Calculated properties

rhombohedral Sb4Te3Se3 (space group R3m)
functional: r2SCAN+rVV10
shear modulus: 20 GPa
Young modulus: 51 GPa